Simulation summary

| compound | symmetry | system | theory | remark | result |
|---|---|---|---|---|---|
| Y₃Mg₃ZnGa₂ | P6̄2m, hexagonal | - | r2SCAN | metallic, and in good metals electrons carry most of the heat | bulk over shear modulus 1.53; longitudinal sound speed 5.13 km/s; transverse sound speed 3.03 km/s; mean sound speed 3.36 km/s; Debye temperature 355 K; minimum lattice thermal conductivity 0.78 W/(m K) |
| Zr₅Si₃B | P6₃/mcm, hexagonal | - | r2SCAN | - | resistivity times mean free path along worst axis 30.7 ×10⁻¹⁶ Ω m² |
| HfCuAl | P-6m2 | - | r2SCAN | - | reflectance (450 nm) 41 %; reflectance (550 nm) 46 %; reflectance (633 nm) 52 %; reflectance (650 nm) 53 % |
| LaSn | Cmmm | - | r2SCAN | - | nearest neighbours (Sn–Sn) 3.12 Å; nearest neighbours (La–Sn) 3.45 Å |
| LiAgNiF₄ | Imma, orthorhombic | - | r²SCAN+U | - | mean Bader charge (Li) 0.92 e; mean Bader charge (Ag) 0.75 e; mean Bader charge (Ni) 1.48 e; mean Bader charge (F) -0.79 e |
| Mg₃MnO₄ | Cmmm, orthorhombic | - | r²SCAN+U | - | gap slope with pressure 28.8 meV/GPa; theoretical gap slope with log volume -4.74 eV; theoretical least direct gap slope with log volume -4.74 eV; log moment slope with log volume 0.08; hydrostatic bulk modulus 164 GPa |
| BaMg₂Ge₂ | I4/mmm, tetragonal | - | r2SCAN | - | field gradient Vzz (Ba) 6.68 ×10²¹ V/m²; field gradient's asymmetry (Ba) 0.00; quadrupole coupling size (Ba) 38.1 MHz; highest NQR line (Ba) 19.1 MHz; field gradient Vzz (Mg) -0.19 ×10²¹ V/m²; field gradient's asymmetry (Mg) 0.00 |
| CuAg₇ | P4/mmm, tetragonal | - | r2SCAN | - | nearest neighbours (Cu–Ag) 2.69 Å; nearest neighbours (Ag–Ag) 2.88 Å |
| Sr2Ni5B4 | C2/m | - | r2SCAN | - | absorption of a small sphere in water (400 to 700 nm) 23 μm²/μm³; absorption of a small sphere in water (700 to 1350 nm) 6.0 μm²/μm³ |
| Ra₂ScPuO₆ | Fm3̄m, cubic | - | r2SCAN | - | magnetic moment 0.00 μB per atom |
| Cu₅Sn₄ | P2₁/c, monoclinic | recoil-free γ-ray resonance absorption by tin-119 | r2SCAN | - | mean isomer shift against CaSnO3 or SnO2 2.08 mm/s |
| K₂NpBr₆ | P3̄1m, trigonal | - | r²SCAN+rVV10 | - | hole mass (along c) 2.3 m_e |
| LiBaAlF₆ | P2₁/c, monoclinic | - | r2SCAN | - | shear modulus 23.8 GPa; Young's modulus 60.2 GPa; Poisson ratio 0.26; density 4.12 g/cm³; hydrostatic bulk modulus 33.2 GPa; universal anisotropy index 2.2 |
| La₄CuSe₃ | P2/c, monoclinic | - | r²SCAN+rVV10 | - | formation energy -1.69 eV per atom |
| MgIn₃Ga | P1̄, triclinic | - | r2SCAN | - | elastic constant (C24) 1.3 GPa; elastic constant (C25) 0.8 GPa; elastic constant (C26) 0.2 GPa; elastic constant (C34) 0.1 GPa; elastic constant (C35) 0.4 GPa; elastic constant (C36) 0.1 GPa |
| RbTl3U2S6 | C2/m | - | r²SCAN+rVV10 | - | electron density of states mass 9.5 m_e; effective density of conduction states at 300 K 7.4e+20 per cm³; distance to the next conduction band of its spin 0.03 eV; hole mass 3.0 m_e; hole density of states mass 3.7 m_e; effective density of valence states at 300 K 1.8e+20 per cm³ |
| K₂MnBr₆ | P2₁/c, monoclinic | - | r²SCAN+U+rVV10 | - | other spins edge below the valence band top 0.03 eV; other spins edge above the conduction band bottom 2.60 eV |
| FeRu₃O₆ | Cmmm, orthorhombic | - | r²SCAN+U | - | reflectance (450 nm) 26 %; reflectance (550 nm) 26 %; reflectance (633 nm) 38 %; reflectance (650 nm) 40 % |
| LaZn13 | Fm-3c | - | r2SCAN | - | interband ε2 (3 eV) 19; interband ε2 (5 eV) 4.7 |
| La₂InGa₃ | Fmmm, orthorhombic | - | r2SCAN | - | elastic constant (C11) 152 GPa; elastic constant (C12) 31.2 GPa; elastic constant (C13) 43.4 GPa; elastic constant (C22) 103 GPa; elastic constant (C23) 32.0 GPa; elastic constant (C33) 155 GPa |
| TaNbRhCu | Pmmm, orthorhombic | - | r2SCAN | - | states at the Fermi level per eV per atom of its element (Ta 5d) 0.82; states at the Fermi level per eV per atom of its element (Nb 4d) 1.04; states at the Fermi level per eV per atom of its element (Rh 4d) 0.52; states at the Fermi level per eV per atom of its element (Cu 3d) 0.17 |
| Y₃Ni₆Ga₂ | Im3̄m, cubic | - | r2SCAN | - | absorption of a small sphere in water (400 to 700 nm) 19 μm²/μm³; absorption of a small sphere in water (700 to 1350 nm) 4.2 μm²/μm³ |
| Pb3S2Cl2 | C2/m | - | r²SCAN+rVV10 | - | hole density of states mass 0.69 m_e; effective density of valence states at 300 K 1.4e+19 per cm³; distance to the next valence band 0.42 eV |
| ScPdPtZn | F4̄3m, cubic | - | r2SCAN | - | states at Fermi level with spin-orbit coupling 0.49 per eV per atom |
| YBi3Mo2O12 | C2/c | - | r2SCAN | - | volume 14.4 Å³ per atom |
| C30H28B2N2O4 | P-1 | - | r²SCAN+rVV10 | - | volume 8.8 Å³ per atom |
| La6CoGe2S14 | P3 | - | r2SCAN | - | mean Bader basin volume (La) 20.7 Å³; mean Bader basin volume (Co) 11.6 Å³; mean Bader basin volume (Ge) 12.1 Å³; mean Bader basin volume (S) 27.3 Å³ |
| RhIr2Zn3Ga3 | P-62m | - | r2SCAN | - | wavelength (dip in reflectance) 560 nm; reflectance (dip in reflectance) 47 % |
| PtAuSn₂ | Pmmn, orthorhombic | - | r2SCAN | - | unscreened plasma energy of free electrons 5.29 eV; least unscreened plasma energy over polarisations 4.21 eV; lowest plasmon 11.50 eV; plasmonic quality −ε1/ε2 at 633 nm 0.24; sunlight absorbed by an opaque piece 36 %; daylight through a 10 nm film 22 % |
| Tl₃PbCd₂F₉ | P3̄m1, trigonal | - | r2SCAN | - | mean Bader basin volume (Tl) 30.5 Å³; mean Bader basin volume (Pb) 21.7 Å³; mean Bader basin volume (Cd) 13.8 Å³; mean Bader basin volume (F) 15.6 Å³ |
| Ba₂ZnFe₂F₁₄ | Pc, monoclinic | - | HSE06 | - | theoretical band gap 1.85 eV |
| ZrCuAu | P6̄m2, hexagonal | - | r2SCAN | - | nearest neighbours (Cu–Au) 2.59 Å; nearest neighbours (Zr–Zr) 2.92 Å |